DFT results

an estimate of the branch point (r2SCAN) run on tetragonal GeO2 finished: EBP − E_VBM = 2.79 eV
r2SCAN+rVV10 with HSE06 band edges run on BaO-ended barium zirconate (001)–cerium(001) interface finished: n-SBH = 0.409 eV
r2SCAN+rVV10 run on rutile ruthenium dioxide (101) on tetragonal strontium tungstate (101) (remark: this method failed a lab check: work of separation) finished: W_sep = 0.684 J m-2
r2SCAN+rVV10 run on yttrium orthoaluminate (001)–gold(111) interface finished: interfacial distance = 2.24 Å
r2SCAN+rVV10 run on calcium fluoride (110)–cerium(001) interface (remark: this method failed a lab check: a work of adhesion's change between two substrates) finished: W_sep = 0.790 J m-2, metal–substrate work of adhesion Wa (not exceeding 2σ_metal) = 0.790 J m-2, contact angle (CA) = 117 deg
r2SCAN+rVV10 with HSE06 band edges run on Pm-3m NdCd(100) on P4/nmm SrTiN2(001) (remark: this method failed a lab check: a barrier's change between two metals on one substrate; 4f levels left out) finished: n-SBH = -0.172 eV, p-SBH = 2.09 eV
r2SCAN+rVV10 run on cubic lanthanum antimonide (100) on cubic zirconium nitride (100) finished: W_sep = 1.37 J m-2, shortest nearest-neighbor distance across the interface = 2.84 Å, junction contact potential = 1.69 eV
r2SCAN+rVV10 run on F-43m AlP(111)A on P63/m Si3N4(0001) finished: W_sep = 2.93 J m-2, shortest nearest-neighbor distance across the interface = 1.83 Å, interface dipole potential step ΔV = -1.44 eV
r2SCAN+rVV10 with HSE06 band edges run on R-3c GaF3(0001) on F-43m CdTe(111)A, fit 2 finished: VBM of GaF3 relative to CdTe = -5.86 eV, CBM of GaF3 relative to CdTe = 0.607 eV
r2SCAN+rVV10 with HSE06's edges run on N2Nb3 in Immm, No. 71 finished: Schottky barrier EC − EF at the junction with GaN(10−10) (r2SCAN+rVV10, HSE06-corrected band edges) = 1.25 eV, hole Schottky barrier in contact with GaN(10−10) from r2SCAN+rVV10 using HSE06 band edges = 1.99 eV
r2SCAN+rVV10 run on cubic niobium nitride (100) on cubic vanadium nitride (100) finished: W_sep = 1.85 J m-2, shortest nearest-neighbor distance across the interface = 2.11 Å, junction contact potential = -0.800 eV
r2SCAN+rVV10 run on Pnnm Pd2B(101) on I-42d CuGaS2(101) finished: shortest nearest-neighbor distance across the interface = 1.94 Å, interface dipole potential step ΔV = 0.475 eV